DFT results

| compound | symmetry | functional | mean atomic volume [Å³/atom] |
|---|---|---|---|
| MgTaNbO6 | P-42_1m | PET-OMat-S (machine-learned potential) | 12 |